DFT results

* Ga2O3 (amorphous), Ga atom (bonded to 5 O at 1.88 to 2.01 Å), defect-free, quenched sample 6: r2SCAN with semicore states (remark: such values missed their lab check; a learned potential made the glass) ⁷¹Ga C_Q 4.6 MHz
* amorphous Ga-Zn oxide (Ga:Zn = 2:1), Ga atom (bonded to 4 O and 1 H; to 4 O without the defect; 1.75 Å from the defect) at an O vacancy holding one H (charge -1; as H on metal; the missing O was bonded to 2 Ga and 2 Zn; nearest metals Ga at 1.8 Å, Zn at 2.1 Å, Zn at 2.1 Å, Ga at 2.4 Å and Ga at 3.3 Å): HSE06 on r2SCAN geometries (remark: such values missed their lab check; a learned potential made the glass; metals trap two of the electrons; includes a lasting rearrangement of the glass) ⁷¹Ga C_Q 7.2 MHz